formula	space group	method	energy above the ground-state hull [meV per atom]	cohesive energy (E$_{coh}$) [eV per atom]	density ρ [g cm⁻³]
CuInMg$_{2}$Se$_{4}$	Cm	r2SCAN+rVV10	45	3.61	4.48
BeCuGaSe$_{3}$	Cm	r2SCAN	27	3.69	5.20